DFT results

1. AlPTe2Se2 (P1): r2SCAN+D3(BJ) atomic volume 29.2 Å^3/atom
2. Mg2CdS2Te (Cmc21): HSE06 hybrid DFT atomic volume 26.5 Å^3/atom
3. Al6Se5S (P3m1), external pressure of 1.5 GPa: DFT-LDA calculated band-gap energy 0.99 eV
4. calcite-type InBO3 (R-3c), -1% uniaxial strain along [1-100]: HSE06@PBE calculated min. direct gap 5.152 eV
5. ZrTiS4 (C2/m): DFT-LDA calculated band-gap energy 0.00 eV
6. magnesium hafnate (P4mm): DFT-LDA effective mass of electrons 0.40 m_e
7. Pd3Mg (I4/mmm): TM mean magnitude of the group velocity on the Fermi surface 2.780 10⁵ m/s
8. BaSrMgGa2As4 (Cm): HSE06 hybrid DFT calculated band-gap energy 0.35 eV